| formula | space group | functional | V/N [Å³/atom] |
|---|---|---|---|
| potassium lithium aluminum fluoride KLiAlF$_5$ | Cmcm | PBE | 12.0 |